GdNbSiN4 (No. 40) | r2SCAN+rVV10 | formation energy: -1.29 eV per atom
VMo2O5 (No. 9) | a test of r2SCAN+U's magnetic order (no splitting calculated) (remark: not an altermagnet, but too close in energy to one to be ranked) | mean altermagnetic splitting in HSE06: 0.000 eV
Ni6Ir (No. 176) | DFT (r2SCAN) | magnetic moment: 0.78 μB per atom
ScAsS (No. 62), (001) surface | DFT (r2SCAN) (remark: may be polar) | surface energy: 0.59 J/m²
Cu5FeRh6O13 (No. 187) | r2SCAN+U | gain of the lowest order found, collinear or not, over the try's own: 21.2 meV per magnetic atom | gain of a non-collinear order with the crystal held: 25.8 meV per magnetic atom | angle between the nearest spins that lie on no one line: 120 ° | gain of a non-collinear order over the lowest collinear one: 21.2 meV per magnetic atom | gain of a non-coplanar order over the lowest flat or collinear one: 0.0 meV per magnetic atom | magnetisation with spins free to turn: 0.00 T
Cs2NaInBi2 (No. 72), (010) surface | DFT (r2SCAN) | ionization energy: 2.03 eV
CuCrF8 (Cmcm), transition: Curie | HSE06 fit to orders | Curie-Weiss temperature by the fit to orders in HSE06: -306 K | magnon bandwidth by the fit to orders in HSE06: 138 meV
VFe4Co (No. 123) | DFT (r2SCAN) | magnetic moment: 1.74 μB per atom
Au3IrOF4 (No. 5) | DFT (r2SCAN) | volume: 15.2 Å³ per atom
TiTa4Se2S6 (No. 194) | r2SCAN+rVV10 | largest atomic moment: 0.61 μB | magnetisation: 0.00 T | size of the spin polarisation at Fermi level: 0.00 % | lead of parallel spins over the best other order: -7 meV per magnetic atom
Sr4ZnO5 (No. 62) | DFT (r2SCAN) | formation energy: -2.64 eV per atom
NbF (No. 2) | DFT (r2SCAN) | density: 6.22 g/cm³ | energy above competing phases: 90 meV/atom | cohesive energy: 5.68 eV/atom | states at Fermi level: 0.35 per eV per atom